Calculations on Ge4 Ir3 V1 in Pm with r²SCAN yield a bulk modulus of 158 GPa.